Computed values

interfacial Sn in the Mo(110)/Ti-TiN(111) coincidence interface (Ti-terminated TiN), one solute atom per 0.98 nm², matched at 14:13 surface cells, rotated by 0.8°, TiN strained by 0.2% and -2.7% / GGA-PBEsol (remark: not checked against measurements; an idealized interface, with no sites tried inside the TiN) / solute binding energy at the most stable site relative to a substitutional site in bulk Mo, negative if bound -0.74 eV
sigma-9 (221)[11̄0] symmetric tilt grain boundary in bcc Mo containing Ru, substituting on the most open Mo site, one solute atom per 0.89 nm² / r²SCAN (remark: this method missed its lab check) / energy of the segregated solute minus that of the solute on a substitutional site in bulk Mo -0.30 eV
interfacial Zn in the Mo(110)/Al₂O₃(0001) coincidence interface (alpha polymorph of Al₂O₃, Al-terminated), substituting on the most compressed Mo site, one solute atom per 0.77 nm², matched at 11:4 surface cells, rotated by 7.1°, Al2O3 strained by 2.4% and -3.9% / r²SCAN (remark: not checked against measurements; an idealized interface, with no sites tried inside the Al2O3; the cell's two interfaces act on each other across the thin layer) / energy of the segregated solute minus that of the solute on a substitutional site in bulk Mo -0.43 eV
Mg at the Mo/SiO₂ coincidence phase boundary, (110) plane of Mo against the O-terminated (0001) plane of α-quartz SiO₂, substituting for Mo 0.6 Å from the interface plane, one solute atom per 1.19 nm², matched at 17:6 surface cells, rotated by 4.7°, SiO2 strained by -0.9% and -4.3% / r²SCAN (remark: not checked against measurements; an idealized interface, with no sites tried inside the SiO2; the partner has distorted) / energy of the segregated solute minus that of the solute on a substitutional site in bulk Mo -1.86 eV
ruthenium at the coincidence-lattice interface of molybdenum (110) with the (0001) face of β-phase Si₃N₄, one solute atom per 1.05 nm², matched at 15:2 surface cells, rotated by 19.5°, Si3N4 strained by 3.6% and 1.5% / GGA-PBEsol (remark: not checked against measurements; an idealized interface, with no sites tried inside the Si3N4) / solute binding energy at the most stable site relative to a substitutional site in bulk Mo, negative if bound -1.32 eV
W at the Mo(110)/TaN(0001) coincidence interface with Ta-terminated WC-type TaN, substituting on the most open Mo site, one solute atom per 1.05 nm², matched at 15:14 surface cells, rotated by 0.4°, TaN strained by 1.4% and -0.7% / r²SCAN (remark: not checked against measurements; an idealized interface, with no sites tried inside the TaN) / energy of the segregated solute minus that of the solute on a substitutional site in bulk Mo 0.02 eV